{"formula": "K2Se3", "sg": "Immm", "xc": "r²SCAN+rVV10", "formation energy [eV per atom]": -0.9}